Calculated properties

At the PET-OMat-S (machine-learned potential) level, a neutral missing Ba atom in LiBa<sub>4</sub>Ta<sub>3</sub>O<sub>12</sub> (Im-3m, #229) (supercell size: 40 atoms, reference: pure elements) shows a ΔE<sub>f</sub> of 7.99 eV. At the PBEsol level, a neutral Ag vacancy in AgInTe2 (P-4m2) (32-atom cell, from the pure elements) shows a ΔE<sub>f</sub> of 0.48 eV. At the HSE06 level, a neutral missing La atom in LaNi<sub>4</sub>Si (Cmmm, #65) (supercell size: 36 atoms, reference: pure elements) (remark: doubtful: it includes the strain energy of another functional's geometry) shows a ΔE<sub>f</sub> of 4.29 eV. At the PBEsol level, a neutral Ge-on-Zn antisite defect (5-fold site) in Sr<sub>2</sub>PtZn<sub>3</sub>Ge<sub>4</sub> (P-4m2, #115) (supercell size: 30 atoms, reference: pure elements) shows a ΔE<sub>f</sub> of 0.30 eV. At the HSE06 level, a neutral Ge-on-Si antisite defect (site 2 of 5) in GeSi<sub>5</sub> (P6<sub>3</sub>mc, #186) (48-atom cell, Ge-rich growth conditions) (remark: doubtful: it includes the strain energy of another functional's geometry) shows a ΔE<sub>f</sub> of 0.03 eV. According to MACE-MPA-0 (machine-learned potential), a neutral Bi-on-Te antisite in LaBiTe (Pnma) (24-atom cell, from the pure elements) has a ΔE<sub>f</sub> of 1.39 eV. According to PBEsol, a neutral Al vacancy (next to 8 Al, 3 Ti and 1 W) in TiWAl6 (C2/m) (24-atom cell, from the pure elements) has a ΔE<sub>f</sub> of 2.22 eV. At the PBEsol level, a neutral Mg-on-Sc antisite defect (site 1 of 3) in MgSc<sub>5</sub>Pt<sub>4</sub> (P4/mmm, #123) (supercell size: 40 atoms, reference: pure elements) shows a ΔE<sub>f</sub> of 0.57 eV. According to PET-MAD-S 1.6 (machine-learned potential), a neutral missing C atom (next to 6 Ti) in HfTi<sub>3</sub>C<sub>2</sub> (P-3m1, #164) (supercell size: 36 atoms, reference: pure elements) has a ΔE<sub>f</sub> of 3.31 eV. According to PBEsol, a neutral missing Rb atom in CsRbNa<sub>2</sub>Se<sub>2</sub> (P4mm, #99) (supercell size: 24 atoms, reference: pure elements) has a ΔE<sub>f</sub> of 2.71 eV. According to PBEsol, a neutral missing N atom (site 14 of 16) in Si<sub>5</sub>Ge<sub>7</sub>N<sub>16</sub> (P1, #1) (supercell size: 28 atoms, reference: pure elements) has a ΔE<sub>f</sub> of 3.63 eV. According to PBEsol, neutral Cu at an interstitial site in RbLuO<sub>2</sub> (P6<sub>3</sub>/mmc, #194) (supercell size: 32 atoms, reference: pure elements) has a ΔE<sub>f</sub> of 5.16 eV.